DFT results

| compound | symmetry | system | functional | remark | result |
|---|---|---|---|---|---|
| alpha-quartz SiO2 | P3221 | Sb on Si's site, charge 0, spin 1/2, about C1 symmetry, nucleus: Si with 4 O at 1.60 to 1.63 Å, 3.08 Å from the atom with the most spin | PBEsol on HSE06 geometries | - | net spin on the atom (in its Voronoi cell) 0.003 electrons |
| Si (silicon) | - | N-Ge pair (N_i–Ge_Si), charge 0, spin 1/2, about Cs symmetry, nucleus: Si with 4 Si at 2.33 to 2.36 Å, 3.73 Å from the atom with the most spin, mean of 2 alike | DD-PBE0 on HSE06 geometries | - | net spin on the atom (in its Voronoi cell) 0.030 electrons |
| GaP (gallium phosphide) | - | vacancy-vacancy pair (V_P–V_Ga), charge +2, spin 1, about Cs symmetry, nucleus: Ga with 4 P at 2.35 to 2.37 Å, 2.35 Å from the atom with the most spin | r2SCAN on HSE06 geometries | - | net spin on the atom (in its Voronoi cell) 0.004 electrons |
| 4H-silicon carbide | - | vacancy-C pair (V_Si–C_Si), 4H polytype, charge -1, spin 3/2, on the hexagonal site of Si and the quasi-cubic site of Si, about Cs symmetry, nucleus: Si with 4 C at 1.82 to 1.90 Å, 3.79 Å from the atom with the most spin, mean of 2 alike | r2SCAN on HSE06 geometries | - | net spin on the atom (in its Voronoi cell) 0.003 electrons |
| beta-silicon nitride | - | As atom occupying a N lattice site (As_N), charge -3, spin 1/2, on the N site with 3 Si at a mean 1.74 Å, about C1 symmetry, nucleus: Si with 3 N at 1.78 to 1.84 Å and 1 As at 2.33 Å, 2.33 Å from the atom with the most spin | r2SCAN on HSE06 geometries | this charge is never the stable one | net spin on the atom (in its Voronoi cell) 0.166 electrons |
| monoclinic hafnium oxide | P21/c | H-C pair (H_i–C_O), charge 0, spin 1/2, on the O site with 3 Hf at a mean 2.08 Å, about C1 symmetry, nucleus: Hf with 6 O at 2.03 to 2.27 Å and 1 C at 2.30 Å, 2.3 Å from the atom with the most spin | DD-PBE0 on HSE06 geometries | this charge is never the stable one | net spin on the atom (in its Voronoi cell) 0.042 electrons |
| sapphire (alumina) | - | W interstitial (W_i), charge +1, spin 1/2, about Ci symmetry, nucleus: Al with 6 O at 1.83 to 2.01 Å, 2.86 Å from the atom with the most spin, mean of 2 alike | DD-PBE0 on HSE06 geometries | - | net spin on the atom (in its Voronoi cell) 0.004 electrons |
| GaN (gallium nitride) | - | Fe interstitial (Fe_i), charge +3, spin 5/2, about C3v symmetry, nucleus: Ga with 4 N at 1.88 to 2.06 Å and 1 Fe at 2.54 Å, 2.54 Å from the atom with the most spin, mean of 3 alike | DD-PBE0 on HSE06 geometries | - | net spin on the atom (in its Voronoi cell) -0.003 electrons |
| zircon-type hafnium silicate | - | vacancy-vacancy pair (V_O–V_O), charge -1, spin 1/2, about C1 symmetry, nucleus: Hf with 7 O at 2.11 to 2.28 Å, 3.49 Å from the atom with the most spin | DD-PBE0 on HSE06 geometries | this charge is never the stable one | net spin on the atom (in its Voronoi cell) 0.129 electrons |
| zinc-blende SiGe | F-43m | C on Si's site next to a vacancy of Si, an ordered alloy, charge -1, spin 1/2, about Cs symmetry, nucleus: Ge with 3 Si at 2.41 to 2.44 Å, with the most spin, mean of 2 alike | hybrid DFT (HSE06) | the ground state is unsure; may be spin-contaminated | net spin on the atom (in its Voronoi cell) 0.289 electrons; net s spin on the atom (in its PAW sphere) 0.045 electrons; net p spin on the atom (in its PAW sphere) 0.130 electrons |
| Ge (germanium) | - | vacancy-vacancy pair (V_Ge–V_Ge), at the measured lattice, charge -1, spin 1/2, about Cs symmetry, nucleus: Ge with 4 Ge at 2.45 to 2.50 Å, 2.5 Å from the atom with the most spin, mean of 2 alike, the higher in isotropic coupling's size of 2 such | DD-PBE0 on HSE06 geometries | this charge is never the stable one; may be spin-contaminated | net spin on the atom (in its Voronoi cell) 0.047 electrons |
| monoclinic InGaZnO4 (IGZO) | P2/m | vacancy-Si pair (V_In–Si_Ga), Ga and Zn ordered in rows, charge -1, spin 1/2, on the In site with 6 O at a mean 2.19 Å, about C1 symmetry, nucleus: In with 6 O at 2.13 to 2.23 Å, 5.1 Å from the atom with the most spin | r2SCAN on HSE06 geometries | - | net spin on the atom (in its Voronoi cell) 0.000 electrons |
| monoclinic HfZrO4 (HZO) | Pc | N atom occupying an O lattice site (N_O), polar orthorhombic phase, Hf and Zr in alternate (001) planes, charge +2, spin 1/2, on the O site with 2 Hf and 1 Zr at a mean 2.11 Å, about C1 symmetry, nucleus: Hf with 7 O at 2.07 to 2.28 Å, 3.1 Å from the atom with the most spin | r2SCAN on HSE06 geometries | - | net spin on the atom (in its Voronoi cell) 0.009 electrons |
| rutile tin dioxide | P42/mnm | Al atom occupying a Sn lattice site (Al_Sn), charge +1, spin 1, about C1 symmetry, nucleus: Sn with 6 O at 2.03 to 2.23 Å, 2.23 Å from the atom with the most spin | r2SCAN on HSE06 geometries | - | net spin on the atom (in its Voronoi cell) -0.007 electrons |
| GaAs (gallium arsenide) | - | H-vacancy pair (H_i–V_Ga), charge -1, spin 1/2, about Cs symmetry, nucleus: Ga with 4 As at 2.43 to 2.47 Å, 2.43 Å from the atom with the most spin, mean of 2 alike | r2SCAN on HSE06 geometries | probably depends on the cell's size | net spin on the atom (in its Voronoi cell) 0.004 electrons |